DFT results

Formula & Symmetry & Functional & Remark & Highest optical phonon frequency at Γ [1/cm] \\
\hline
TaNbCN & P3m1, trigonal & PBEsol & without LO-TO splitting & 688 \\